Computed values

When a neutral Nb-on-Hf antisite in Hf2TiNbSi8 (C222) (36-atom cell, from the pure elements) is calculated with rev-vdW-DF2 (remark: doubtful: it includes the strain energy of another functional's geometry), the defect formation energy is 0.0 eV.